DFT results

* H interstitial in 1:3:2 (In:Ga:Zn) amorphous In-Ga-Zn oxide, 168-atom sample no. 8, Fermi level at the conduction band minimum, against ½H2: r2SCAN (remark: a learned potential made the glass; not checked against measurements; includes a lasting rearrangement of the glass) formation energy of a hydroxyl with two nearby trapped electrons at the most stable site in charge state -1 -0.42 eV
* non-crystalline In-Zn oxide of metal composition In:Zn = 1:5, O atom (bonded to 1 In and 3 Zn; 2.96 Å from the defect) (the higher in shift of 2 such) at an O vacancy holding one H (charge +1; as H on metal; the missing O was bonded to 4 Zn; nearest metals Zn at 1.9 Å, Zn at 2.0 Å, Zn at 2.0 Å, Zn at 2.8 Å and Zn at 3.1 Å): r2SCAN (remark: not checked against measurements; a learned potential made the glass; without the cell's charged background, about 0.2 eV higher per unit of positive charge; with the core hole its sign may differ) initial-state O 1s binding energy relative to the average for oxygen in the defect-free film 0.44 eV, initial-state oxygen 1s core-electron binding energy minus that of the same atom without the defect 0.05 eV
* α-titanium, substitutional magnesium impurity: r2SCAN (remark: the same calculation in PBEsol missed its lab check) V_rel 2.7 Å³, formation energy sensitivity to equibiaxial tensile strain in the (001) plane, ∂E_form/∂ε -11 meV/%, ∂E_form/∂ε for [100] uniaxial loading with free lateral relaxation, tensile strain positive -3 meV/%
* aqueous cleavage of the Si-O bond of SiF2-O in the ring SiF2O(SiH2O)4 (a cluster model of SiO2) by HF, 3 further explicit waters, etchant at 1 mol/L, associative path: ωB97M-V/SMD//B3LYP-D4 (remark: this method missed its lab check) ΔG of the reactant complex vs. separated reactants (25 °C) 23.3 kJ/mol, free energy of TS1 (Si–F formation with H transfer) relative to the isolated reactants at 25 °C 36.0 kJ/mol, ΔG(separated reactants → intermediate adduct) at 25 °C 17.3 kJ/mol, relative Gibbs energy of TS2 (Si-O cleavage and H transfer, 25 °C, separated reactants = 0) 42.0 kJ/mol, free energy of the product complex with respect to the isolated reactants at 25 °C 28.8 kJ/mol
* MoO2(C2H5)I* → MoO2I* + C2H5* on Mo(110): r2SCAN+rVV10//rev-vdW-DF2 (remark: this method puts whole depositions too far uphill; a bond is so stretched that an adsorbate may be little more than its pieces) ΔE_rxn (species adsorbed separately) -0.52 eV
* gaseous ZnHF⁻, doublet, anion of: fluorohydridozinc: ωB97X-D3(BJ) charge on the Zn atom from Hirshfeld population analysis (HPA) -0.22 e, charge on the H atom from Hirshfeld population analysis (HPA) -0.26 e, charge on the F atom from Hirshfeld population analysis (HPA) -0.52 e, Hirshfeld spin on Zn 0.83, Hirshfeld spin on H 0.12, Hirshfeld spin on F 0.05
* isolated slab with 6 metal-atom layers built from bulk antipolar Pbca HfO2 in the (001) orientation, indexed on a 10.0 × 5.2 × 5.0 Å cell, with 5 H2O taken up on each face per 52 Å² cell: r2SCAN+rVV10 (remark: not checked against measurements; some molecules are loosely bound and turn easily; sensitive to the arrangement of H; the k-mesh can miss a band edge) electron affinity measured from the bulk E_C to the mean of the two surface vacuum levels 1.42 eV
* amorphous SiO2 with one OH group to six Si (modelled as Si36O75H6), reaction Si-OH + NH3 → Si-NH2 + H2O of one molecule with one Si-OH bond, at one 1.61 Å bond picked for a low transition state, with the attacked Si bonded to 4 O, and the leaving O to 1 H and 1 Si at an angle of 131° to the bond, with the molecule beside it, before it reacts: r2SCAN+rVV10 (remark: the glass is a bond-switching model) attacked-Si Bader charge 3.25 e, Bader effective charge of the departing O atom -1.49 e, atoms-in-molecules (AIM) net charge of the molecule's nitrogen -1.18 e, QTAIM charge of the transferred H atom 0.40 e
* Mo(PF3)5* on Si-terminated tetragonal MoSi2(112) precovered with 15.7 Si*/nm², 1.65 nm² cell: rev-vdW-DF2 (remark: the surface itself rearranges; the layer rearranges into a lower form than its reference; the search may have missed a lower arrangement of the layer; the layer is metastable) nearest surface Si distance from adsorbate Mo 2.55 angstrom, largest Mo-P bond length inside the adsorbate 2.35 angstrom, largest F-P bond length inside the adsorbate 1.60 angstrom
* α-cristobalite SiO2(101) with 4.9 single Si-OH groups per nm², reaction O-WCl4* + H2O → O-WCl3(OH)* + HCl (co-reactant's ligand exchange; following O-H* + WCl5 → O-WCl4* + HCl; the grafted W is bonded to one O and one OH of the surface), 1.63 nm² cell: transition-state theory on RPBE//r2SCAN+rVV10 (remark: r2SCAN+rVV10 missed its lab check on barriers; the products lie above the transition state; the saddle may be that of another motion) log10 r (r in s⁻¹ per free site), from the gas phase at 1 Torr and 300 °C 2.7, log10 r (r in s⁻¹ per free site), from the gas phase at 1 Torr and 400 °C 2.7, log10 of the surface reaction rate constant in s⁻¹, starting from the adsorbed state, at 100 °C 1.4, log10 of the surface reaction rate constant in s⁻¹, starting from the adsorbed state, at 200 °C 3.9, log10 of the surface reaction rate constant in s⁻¹, starting from the adsorbed state, at 300 °C 5.5, log10 of the surface reaction rate constant in s⁻¹, starting from the adsorbed state, at 400 °C 6.7
* product-side complex along the gas-phase abstraction path from NbBr5 + SiH3 to NbBr4 + SiH3Br, doublet: PBE0-D3(BJ)//ωB97X-D3(BJ) (remark: not checked against measurements) relative enthalpy ΔH at 298 K (isolated reactants taken as zero) -187.4 kJ/mol
* gaseous WClBr2, name: dibromochlorotungsten: PBE0-D3(BJ)//ωB97X-D3(BJ) (remark: not checked against measurements) ionisation energy (vertical) 8.23 eV, electron affinity at the fixed neutral geometry 1.56 eV, adiabatic electron affinity (AEA) 1.96 eV, vertical detachment energy of the anion 2.61 eV